{"compound": "Na7Y2P7O24", "space_group": "P2/c", "method": "r²SCAN", "cell volume per atom [Å3/atom]": 13.2}
{"compound": "GaZn2O2N", "space_group": "Cmc2_1", "system": "(010) surface plane", "method": "r²SCAN", "r2SCAN-calculated energy of nondissociative adsorption of H2O [eV]": -1.28}